First-principles data

At the phonons alone in r2SCAN, at 300 K level, CSeTi3 [Cmcm] shows a r2SCAN electron mean free path at room temperature, including any spin-orbit correction of 4.5 nm and an electron-phonon resistivity ρe-ph at room temperature of 62.13 μΩ cm.

According to the Boltzmann equation for a metal (on r2SCAN's electron-phonon coupling, with PBEsol's spin-orbit correction), NbW2C2 [R-3m] has a r2SCAN electron mean free path at room temperature, including any spin-orbit correction of 3.9 nm, an electron-phonon resistivity ρe-ph at room temperature of 26.67 μΩ cm, a r2SCAN resistivity of a square wire of width 8 nm at room temperature, including any spin-orbit correction of 32.2 μΩ cm, an electron transport relaxation time τtr at room temperature (Drude model, r2SCAN, incl. any SOC correction) of 5.8 fs, a r2SCAN electrical resistivity anisotropy ratio (max/min, including any SOC correction) of 1.53 and a ρph(300 K) along the best-conducting direction (r2SCAN, SOC-corrected where applicable) of 23.61 μΩ cm.

According to phonons alone in r2SCAN, at 300 K, CNb3Zn [Cmcm] has a r2SCAN electron mean free path at room temperature, including any spin-orbit correction of 2.6 nm and a phonon-limited electrical resistivity at room temperature (r2SCAN, including any spin-orbit correction) of 63.89 μΩ cm.

At the phonons alone in r2SCAN, at 300 K level, Nb2AlC MAX phase [P63/mmc] shows a r2SCAN electron mean free path at room temperature, including any spin-orbit correction of 8.8 nm and an electron-phonon resistivity ρe-ph at room temperature of 16.22 μΩ cm. In the lab, it shows a resistivity of 29 μΩ cm (300 K).

At the the Boltzmann equation for a metal (on r2SCAN's electron-phonon coupling, with PBEsol's spin-orbit correction) level, Nb4SnC2 [Cmcm] shows a r2SCAN electron mean free path at room temperature, including any spin-orbit correction of 2.3 nm, a phonon-limited electrical resistivity at room temperature (r2SCAN, including any spin-orbit correction) of 89.01 μΩ cm, a r2SCAN resistivity of a square wire of width 8 nm at room temperature, including any spin-orbit correction of 79.3 μΩ cm, an electron transport relaxation time τtr at room temperature (Drude model, r2SCAN, incl. any SOC correction) of 6.2 fs, a ratio of the resistivity along the least conductive direction to that along the most conductive of 1.66 and an electrical resistivity due to phonon scattering at room temperature along the least resistive direction of 66.52 μΩ cm.

According to the Boltzmann equation for a metal (on r2SCAN's electron-phonon coupling, with PBEsol's spin-orbit correction), HfN4Sc3 [Pm-3m] has a r2SCAN electron mean free path at room temperature, including any spin-orbit correction of 16.4 nm, an electron-phonon resistivity ρe-ph at room temperature of 11.31 μΩ cm, a r2SCAN resistivity of a square wire of width 8 nm at room temperature, including any spin-orbit correction of 25.4 μΩ cm, an electron transport relaxation time τtr at room temperature (Drude model, r2SCAN, incl. any SOC correction) of 16.9 fs, a r2SCAN electrical resistivity anisotropy ratio (max/min, including any SOC correction) of 1.00 and a ρph(300 K) along the best-conducting direction (r2SCAN, SOC-corrected where applicable) of 11.31 μΩ cm.

According to the Boltzmann equation for a metal (on r2SCAN's electron-phonon coupling, with PBEsol's spin-orbit correction), Ca4Pd5PtP6 [Immm] has a r2SCAN electron mean free path at room temperature, including any spin-orbit correction of 5.3 nm, a phonon-limited electrical resistivity at room temperature (r2SCAN, including any spin-orbit correction) of 62.15 μΩ cm, a r2SCAN resistivity of a square wire of width 8 nm at room temperature, including any spin-orbit correction of 69.9 μΩ cm, a Drude relaxation time at room temperature of 9.2 fs, a r2SCAN electrical resistivity anisotropy ratio (max/min, including any SOC correction) of 1.94 and a ρph(300 K) along the best-conducting direction (r2SCAN, SOC-corrected where applicable) of 52.03 μΩ cm.

According to phonons alone in r2SCAN, at 300 K, Sc4GeS3 [I4/mmm] has a r2SCAN electron mean free path at room temperature, including any spin-orbit correction of 7.3 nm and a phonon-limited electrical resistivity at room temperature (r2SCAN, including any spin-orbit correction) of 21.86 μΩ cm.